Calculated properties

gaseous Zn(NEtMe)2 by PBE0-D3(BJ) => Zn-N internuclear separation (center-ligand) 1.795 Å, q_IAO of the central Zn 1.34 e, q(Zn) of the central atom from Bader analysis 1.06 e